Calculated properties

1. WCdInF₆ (No. 149): r²SCAN (remark: doubtful: two programs disagree under PBEsol) V/N 20.5 Å^3/atom
2. TiTaNbMo₃ (No. 35): HSE V/N 16.2 Å^3/atom
3. MgY₃N (No. 47): optPBE-vdW V/N 23.7 Å^3/atom
4. beta-cobalt monoaluminide, +2% biaxial strain in the (111) plane: EAM (force field) V/N 13.4 Å^3/atom
5. ordered Ga₀.₂₅Al₀.₇₅As (No. 38): vdW-DF3-opt1 V/N 23.0 Å^3/atom
6. Ca2PdInN (P4/mmm): GGA-PBEsol V/N 19.3 Å^3/atom
7. Nb₂Ru₅Ir (No. 38): r²SCAN V/N 14.6 Å^3/atom
8. TiIrCu (No. 63), at 5 GPa: r²SCAN V/N 13.6 Å^3/atom
9. La₂PdCu (No. 123): GAM V/N 26.2 Å^3/atom
10. Ca₃Sn₂PbTe₆ (No. 12): HSE V/N 32.8 Å^3/atom
11. CuHg₂AlTeS₃ (No. 1): r²SCAN V/N 24.0 Å^3/atom
12. TiMo₃B₄ (No. 25): r²SCAN+SOC V/N 10.3 Å^3/atom